Calculated properties

- ZnCd3S3Se (R3m): GGA-PBEsol calculated energy gap 0.00 eV
- Cu2Ag2O3 (I41/amd): r²SCAN (remark: doubtful) density of states N(E) averaged over approximately EF ± 0.4 eV 0.137 states/eV per atom, largest atomic spin magnetic moment 0.606 μ_B
- CrP2Se6 (R3), biaxial ε∥ = +1.5%, (0001) plane: HSE calculated energy gap 0.00 eV
- HgPbBaO2Cl2 (Cm): r²SCAN VRH shear modulus G 14.64 GPa, E_Hill 38.67 GPa, ν (Hill average) 0.320, polycrystalline longitudinal elastic wave velocity vl 2.918 km s⁻¹, vt (polycrystal) 1.500 km s⁻¹